Simulation summary

## Nb5ReNi2B6 [Amm2]
r2SCAN meta-GGA results
formation energy from the elements: -0.68 eV atom⁻¹

## LiCd3 [Pm-3m]
r2SCAN meta-GGA results
formation energy from the elements: -0.15 eV atom⁻¹